DFT results

ZrMo2N3 [P6322], (10-10) surface, d_slab = 8.7 Å | PET-OMAD-S (machine-learned potential) | surface energy σ: 2.27 J/m²
GaAl2 [C2/c], (001) surface, 9.2 Å film | DFT (LDA) (remark: doubtful: it includes the strain energy of another functional's geometry) | surface energy σ: 0.87 J/m²
GeSi2N4 [I-42d] | GFN1-xTB (tight binding) | computed maximum gap around the Fermi energy: 3.536 eV | computed HOMO-LUMO gap: 3.536 eV
alpha-molybdenum disilicide [I4/mmm], neutral Si vacancy, 27-atom host supercell, Mo-rich regime | MACE-MPA-0 (machine-learned potential) | formation energy: 1.42 eV
Ti5VN6 [C2/m] | DFT-r2SCAN | atomic volume: 9.4 Å3/atom
W2C (ditungsten carbide) [P-31m], C-site P (site 2 of 2), 1 of 9 replaced | rSCAN | electronic density of states near the Fermi level (within about 0.4 eV): 0.560 states/eV per atom
Ga2CS [R3m], (11-20) surface, d_slab = 10.5 Å | revPBE+D3(BJ) | ionization potential: 4.94 eV
CdHgSeTe [P3m1], (11-20) surface, d_slab = 11.4 Å | DFT-PBE | surface energy σ: 0.12 J/m²
ordered Ge1.5Si1.5N4 [Pm], neutral Si antisite on the N site (site 8 of 8), cell size N_atoms = 28 | WC (remark: doubtful) | total spin magnetic moment of the cell: 0.500 μB | largest atomic spin magnetic moment: 0.070 μB
Bi2Sb2SeSTe4, neutral Te vacancy (site 4 of 4) in a sheet, cell size N_atoms = 20 | RPBE+D3 (remark: doubtful) | electron affinity (EA): 4.87 eV
TaWO4 [Cmmm], (010) surface, d_slab = 7.1 Å | DFT-PBEsol | E_vac − EF: 5.42 eV
ordered Hf0.5Ti0.5Si [Pmc21] | DFT-PBEsol | atomic volume: 15.7 Å3/atom
GeP3 (germanium triphosphide) [R-3m], (10-11) surface, d_slab = 15.4 Å | DFT-PBEsol | electronic density of states near the Fermi level (within about 0.2 eV): 0.210 states/eV per atom
tetradymite-type Sb2SeTe2 [R-3m], sheet, 3 layers | rVV10 | electron affinity (EA): 4.73 eV
IrRh5 [C2/m] | DFT-PBE | electronic density of states near the Fermi level (within about 0.2 eV): 1.309 states/eV per atom
LuS (lutetium monosulfide), slab model of the (001) surface, ≈11 Å thick, Lu → Sc substitution at the outermost Lu sites | DFT-PBEsol | average nearest-neighbor distance: 2.574 Å | thickness t measured between outermost atomic centres: 8.198 Å | substituent–host nearest-neighbor distance in the film: 2.481 Å
FeNbS4 [P-6m2], neutral H in an interstitial position, cell size N_atoms = 24 | rVV10 (remark: doubtful) | total spin magnetic moment of the cell: 6.12 μB
NiAl5 [Cmmm], (100) surface, 3.9 Å film | DFT-PBE (remark: doubtful) | electronic density of states near the Fermi level (within about 0.2 eV): 0.502 states/eV per atom
ScVAl2 [Pmmm] | RPBE (remark: doubtful: it includes the strain energy of another functional's geometry) | formation energy per atom: -0.24 eV atom⁻¹
theta-aluminum oxide, (100) surface, d_slab = 17.4 Å | DFT-PBE | surface energy σ: 0.62 J/m² [observed: Al2O3 (phase not stated): mean surface energy 0.905 J/m² (polycrystal)]
TiVSi4 [F222], (110) surface, 8.1 Å film | optB86b-vdW | computed band gap Eg: 0.00 eV
SnSi2Ge3 [P3m1], Ge-site As (next to 4 Si), 1 of 12 replaced | DFT-PBEsol (remark: doubtful: it includes the strain energy of another functional's geometry) | energy of substitution: 0.45 eV
TiMoFe2 [P4/mmm] | PET-OMat-S (machine-learned potential) | formation energy per atom: -0.10 eV atom⁻¹
TiPtSi2 [Pmn21] | DFT-PBEsol | atomic volume: 14.2 Å3/atom